{"compound": "monoclinic HfO2", "space_group": "P21/c", "system": "Au on Hf's site", "method": "r²SCAN", "remark": "the spin is unsure", "number of unpaired spins in charge state +1": 0.0, "number of unpaired spins in charge state -1": 0.0, "number of unpaired spins in charge state -2": 1, "number of unpaired spins in charge state -3": 0.0, "local magnetic moment on the Au atom in charge state -2, within its PAW sphere [μ_B]": 0.52}
{"compound": "rhombohedral lithium niobate", "space_group": "R3c", "system": "W_Li defect", "method": "r²SCAN", "remark": "the spin is unsure", "number of unpaired spins in charge state +5": 0.0, "number of unpaired spins in charge state +4": 1, "number of unpaired spins in charge state -1": 0.0, "local magnetic moment on the W atom in charge state +4, within its PAW sphere [μ_B]": 0.72}
{"compound": "BN", "space_group": "F-43m", "system": "Co on B's site", "method": "r²SCAN", "number of unpaired spins in charge state +2": 0.0, "number of unpaired spins in charge state +1": 1, "number of unpaired spins in charge state 0": 2, "number of unpaired spins in charge state -1": 3, "local magnetic moment on the Co atom in charge state +1, within its PAW sphere [μ_B]": 0.75, "local magnetic moment on the Co atom in charge state 0, within its PAW sphere [μ_B]": 1.53}
{"compound": "alpha-silicon nitride", "system": "B_N defect, on the 2a site with 3 Si neighbours at a mean 1.73 Å", "method": "r²SCAN", "remark": "the spin is unsure", "number of unpaired spins in charge state +2": 2, "number of unpaired spins in charge state +1": 1, "number of unpaired spins in charge state 0": 0.0, "number of unpaired spins in charge state -1": 1, "number of unpaired spins in charge state -2": 0.0, "local magnetic moment on the B atom in charge state +2, within its PAW sphere [μ_B]": 0.47}
{"compound": "rutile MgF2", "space_group": "P42/mnm", "system": "Mo on Mg's site", "method": "r²SCAN", "remark": "the spin is unsure", "number of unpaired spins in charge state +3": 1, "number of unpaired spins in charge state +2": 2, "number of unpaired spins in charge state +1": 3, "number of unpaired spins in charge state 0": 2, "number of unpaired spins in charge state -2": 4, "local magnetic moment on the Mo atom in charge state +3, within its PAW sphere [μ_B]": 0.88}
{"compound": "antiferroelectric PZO", "system": "Al_Pb defect, on the 4h site with 8 O neighbours at a mean 2.73 Å", "method": "r²SCAN", "number of unpaired spins in charge state +1": 0.0, "number of unpaired spins in charge state 0": 1}
{"compound": "alpha-Al2O3", "space_group": "R-3c", "system": "interstitial Na", "method": "r²SCAN", "remark": "a lower state may be missing", "number of unpaired spins in charge state +1": 0.0, "number of unpaired spins in charge state 0": 1}
{"compound": "cubic calcium fluoride", "space_group": "Fm-3m", "system": "Ta_i defect", "method": "r²SCAN", "remark": "the spin is unsure; a lower state may be missing", "number of unpaired spins in charge state +5": 0.0, "number of unpaired spins in charge state +4": 1, "number of unpaired spins in charge state +3": 2, "number of unpaired spins in charge state +2": 1, "number of unpaired spins in charge state +1": 0.0, "number of unpaired spins in charge state 0": 3}
{"compound": "A-lanthana", "system": "Ti_La defect", "method": "r²SCAN", "remark": "the spin is unsure", "number of unpaired spins in charge state +1": 0.0, "number of unpaired spins in charge state 0": 1, "number of unpaired spins in charge state -2": 1, "number of unpaired spins in charge state -4": 1, "number of unpaired spins in charge state -5": 0.0, "local magnetic moment on the Ti atom in charge state 0, within its PAW sphere [μ_B]": 0.86}
{"compound": "GeSi3", "space_group": "P-4m2", "system": "Ir on Si's site, an ordered alloy, on the 1c site with 4 Si neighbours at a mean 2.36 Å", "method": "r²SCAN", "remark": "the spin is unsure", "number of unpaired spins in charge state +1": 0.0, "number of unpaired spins in charge state 0": 1, "number of unpaired spins in charge state -1": 0.0, "local magnetic moment on the Ir atom in charge state 0, within its PAW sphere [μ_B]": 0.21}
{"compound": "4H-silicon carbide", "system": "Sc_C defect, on the 2b site with 4 Si neighbours at a mean 1.88 Å", "method": "r²SCAN", "remark": "the spin is unsure", "number of unpaired spins in charge state +3": 2, "number of unpaired spins in charge state +2": 1, "number of unpaired spins in charge state +1": 0.0, "number of unpaired spins in charge state 0": 1, "local magnetic moment on the Sc atom in charge state +3, within its PAW sphere [μ_B]": 0.65, "local magnetic moment on the Sc atom in charge state +2, within its PAW sphere [μ_B]": 0.30}
{"compound": "gallium phosphide", "system": "Ta_Ga defect", "method": "r²SCAN", "remark": "the spin is unsure", "number of unpaired spins in charge state +2": 0.0, "number of unpaired spins in charge state +1": 1, "number of unpaired spins in charge state 0": 2, "local magnetic moment on the Ta atom in charge state +1, within its PAW sphere [μ_B]": 0.59, "local magnetic moment on the Ta atom in charge state 0, within its PAW sphere [μ_B]": 1.08}
{"compound": "CuAu-ordered GaAlAs2", "space_group": "P-4m2", "system": "Ag on Al's site, an ordered alloy", "method": "r²SCAN", "remark": "the spin is unsure", "number of unpaired spins in charge state 0": 2, "number of unpaired spins in charge state -1": 1, "number of unpaired spins in charge state -2": 0.0, "local magnetic moment on the Ag atom in charge state 0, within its PAW sphere [μ_B]": 0.20, "local magnetic moment on the Ag atom in charge state -1, within its PAW sphere [μ_B]": 0.11}
{"compound": "2H-molybdenum disulphide", "space_group": "P63/mmc", "system": "K_Mo defect", "method": "r2SCAN+rVV10", "remark": "the spin is unsure", "number of unpaired spins in charge state 0": 1, "local magnetic moment on the K atom in charge state 0, within its PAW sphere [μ_B]": 0.01}
{"compound": "aluminum arsenide", "system": "Ge_Al defect", "method": "r²SCAN", "number of unpaired spins in charge state +1": 0.0, "number of unpaired spins in charge state 0": 1}
{"compound": "zinc telluride", "system": "P_Zn defect", "method": "r2SCAN+rVV10", "remark": "the spin is unsure", "number of unpaired spins in charge state +1": 0.0, "number of unpaired spins in charge state 0": 1, "number of unpaired spins in charge state -2": 1, "number of unpaired spins in charge state -3": 0.0, "local magnetic moment on the P atom in charge state 0, within its PAW sphere [μ_B]": 0.31, "local magnetic moment on the P atom in charge state -2, within its PAW sphere [μ_B]": 0.32}
{"compound": "yttrium aluminum garnet (YAG)", "system": "N_i defect", "method": "r²SCAN", "remark": "the spin is unsure; a lower state may be missing", "number of unpaired spins in charge state +3": 0.0, "number of unpaired spins in charge state +2": 1, "number of unpaired spins in charge state +1": 0.0, "number of unpaired spins in charge state 0": 1, "number of unpaired spins in charge state -1": 0.0, "number of unpaired spins in charge state -3": 0.0}
{"compound": "gallium arsenide", "system": "Ag_Ga defect", "method": "r²SCAN", "remark": "the spin is unsure", "number of unpaired spins in charge state -1": 1, "number of unpaired spins in charge state -2": 0.0, "local magnetic moment on the Ag atom in charge state -1, within its PAW sphere [μ_B]": 0.11}
{"compound": "bromellite (beryllium oxide)", "system": "C_O defect", "method": "r²SCAN", "remark": "the spin is unsure", "number of unpaired spins in charge state +6": 0.0, "number of unpaired spins in charge state +4": 0.0, "number of unpaired spins in charge state +3": 1, "number of unpaired spins in charge state +2": 0.0, "number of unpaired spins in charge state +1": 3, "number of unpaired spins in charge state 0": 2}
{"compound": "tetragonal zirconium dioxide", "space_group": "P42/nmc", "system": "Se_O defect", "method": "r²SCAN", "number of unpaired spins in charge state +6": 0.0, "number of unpaired spins in charge state +2": 0.0, "number of unpaired spins in charge state 0": 0.0, "number of unpaired spins in charge state -2": 0.0, "number of unpaired spins in charge state -4": 0.0}
{"compound": "zinc-blende BP", "space_group": "F-43m", "system": "Ru on B's site", "method": "r²SCAN", "remark": "the spin is unsure", "number of unpaired spins in charge state +1": 0.0, "number of unpaired spins in charge state 0": 1, "number of unpaired spins in charge state -1": 0.0, "local magnetic moment on the Ru atom in charge state 0, within its PAW sphere [μ_B]": 0.36}
{"compound": "InAl7N8", "space_group": "Cm", "system": "B on In's site, an ordered alloy", "method": "r²SCAN", "number of unpaired spins in charge state +1": 1, "number of unpaired spins in charge state 0": 0.0}
{"compound": "rutile germania", "space_group": "P42/mnm", "system": "As_O defect", "method": "r²SCAN", "number of unpaired spins in charge state +5": 0.0, "number of unpaired spins in charge state +3": 0.0, "number of unpaired spins in charge state +1": 0.0, "number of unpaired spins in charge state 0": 1, "number of unpaired spins in charge state -1": 0.0, "local magnetic moment on the As atom in charge state 0, within its PAW sphere [μ_B]": 0.43}
{"compound": "rhombohedral germanium telluride", "system": "Pd_Ge defect", "method": "r2SCAN+rVV10", "remark": "the spin is unsure", "number of unpaired spins in charge state -1": 1}
{"compound": "diamond cubic Si", "space_group": "Fd-3m", "system": "Mn on Si's site", "method": "r²SCAN", "number of unpaired spins in charge state +1": 2, "number of unpaired spins in charge state 0": 3, "number of unpaired spins in charge state -1": 4, "local magnetic moment on the Mn atom in charge state +1, within its PAW sphere [μ_B]": 3.21, "local magnetic moment on the Mn atom in charge state 0, within its PAW sphere [μ_B]": 3.43, "local magnetic moment on the Mn atom in charge state -1, within its PAW sphere [μ_B]": 3.61}
{"compound": "monoclinic Al7ScN8", "space_group": "Cm", "system": "B_Al defect, an ordered alloy, on the 4b site with 4 N neighbours at a mean 1.89 Å", "method": "r²SCAN", "number of unpaired spins in charge state 0": 0.0, "number of unpaired spins in charge state -1": 1, "local magnetic moment on the B atom in charge state -1, within its PAW sphere [μ_B]": 0.24}
{"compound": "monoclinic Al3YN4", "space_group": "Cm", "system": "Zn_Al defect, an ordered alloy, on the 2a site with 4 N neighbours at a mean 1.96 Å", "method": "r²SCAN", "remark": "the spin is unsure", "number of unpaired spins in charge state +1": 0.0, "number of unpaired spins in charge state 0": 1, "number of unpaired spins in charge state -1": 0.0}
{"compound": "ferroelectric lithium tantalate", "system": "Hf_Ta defect", "method": "r²SCAN", "number of unpaired spins in charge state +3": 0.0, "number of unpaired spins in charge state 0": 1, "number of unpaired spins in charge state -1": 0.0}
{"compound": "B-tantala", "system": "Si_i defect", "method": "r²SCAN", "remark": "a lower state may be missing", "number of unpaired spins in charge state +4": 0.0, "number of unpaired spins in charge state +3": 1}
{"compound": "orthorhombic HZO", "space_group": "Cmmm", "system": "B_Hf defect", "method": "r²SCAN", "number of unpaired spins in charge state +3": 0.0, "number of unpaired spins in charge state +2": 1, "number of unpaired spins in charge state +1": 0.0, "number of unpaired spins in charge state -1": 0.0}
{"compound": "cubic aluminum phosphide", "system": "Ge_P defect", "method": "r²SCAN", "remark": "the spin is unsure", "number of unpaired spins in charge state 0": 1, "number of unpaired spins in charge state -1": 0.0, "local magnetic moment on the Ge atom in charge state 0, within its PAW sphere [μ_B]": 0.22}
{"compound": "2H-molybdenum diselenide", "system": "B_Mo defect", "method": "r2SCAN+rVV10", "remark": "the spin is unsure", "number of unpaired spins in charge state +1": 0.0, "number of unpaired spins in charge state -2": 1, "local magnetic moment on the B atom in charge state -2, within its PAW sphere [μ_B]": 0.00}